Within r2SCAN meta-GGA, Sn2GeSi2 (P-1) is found to have a DOS within ~0.4 eV of EF of 0.067 states/eV per atom. Within HSE06 hybrid DFT, indium substituting for magnesium in MgSnPAs (I2_12_12_1) (1-in-10 replacement) is found to have a calculated maximum gap around the Fermi energy of 1.430 eV and a calculated highest occupied to lowest unoccupied eigenvalue gap of 0.000 eV. Ti2WNi(110) (P4/mmm) (slab thickness = 4.4 Å) was studied in r2SCAN+rVV10 (remark: doubtful), where its DOS within ~0.2 eV of EF equals 1.186 states/eV per atom. Ti2V2C3N (R-3m) was studied in DFT (PBEsol), where its DOS within ~0.4 eV of EF equals 0.431 states/eV per atom. Within r2SCAN+D3(BJ), PtCu6 (R-3m) is found to have a DOS within ~0.2 eV of EF of 0.287 states/eV per atom. Within DFT (PBEsol), NdNi2GeSb (P4/nmm) is found to have a DOS within ~0.4 eV of EF of 1.599 states/eV per atom, a DOS spin polarization near EF of 64.68 % and a largest atomic spin magnetic moment of 3.011 μB. Within r2SCAN meta-GGA, germanium substituting for carbon (site 7 of 7) in TaSi6C7 (R3m) (doped with 3.57% germanium) is found to have a DOS within ~0.4 eV of EF of 0.148 states/eV per atom. Antimony substituting for titanium in vacancy-ordered double perovskite Rb2TiBr6 (1-in-4 replacement) was studied in DFT-LDA (remark: doubtful), where its total spin moment ms of the cell equals 0.497 μB and its largest atomic spin magnetic moment equals 0.083 μB. Within r2SCAN meta-GGA, Sc6MnAs2 (P-62m) is found to have a DOS within ~0.4 eV of EF of 0.769 states/eV per atom. Within HSE06 hybrid DFT, RuZn3(100) (I4/mmm) (slab thickness = 9.3 Å) is found to have a work function φ of 4.35 eV. Fr2Se3(110) (Cmc2_1) (slab thickness = 13.0 Å) was studied in r2SCAN+D3(BJ), where its ionization potential (IP) equals 3.79 eV. A neutral Ni-on-Fe antisite (7-fold site) in Y3Fe8Ni (R-3m) (36-atom cell) was studied in DFT (PBEsol), where its DOS within ~0.4 eV of EF equals 1.052 states/eV per atom, its DOS spin polarization near EF equals -26.38 %, its total spin moment ms of the cell equals 46.35 μB and its largest atomic spin magnetic moment equals 2.293 μB. A neutral gold-on-zirconium antisite (14-fold site) in Zr4PdAu (P4/mmm) (24-atom supercell, referenced to the pure elements) was studied in HSE06 hybrid DFT (remark: doubtful: it includes the strain energy of another functional's geometry), where its energy of formation equals 0.74 eV. Within HISS, the (100) surface of VRh2Pt (Ama2) (6.5 Å film) is found to have a calculated electronic band gap of 0.00 eV. Within HSE06 hybrid DFT, a (001) slab of LaSn (about 13 Å thick, with strontium in place of the outermost lanthanum) is found to have a work function φ of 3.17 eV. Within r2SCAN meta-GGA, MnFe3B4 (Pc) (remark: doubtful: it includes the strain energy of another functional's geometry) is found to have a formation energy per atom of -0.31 eV per atom.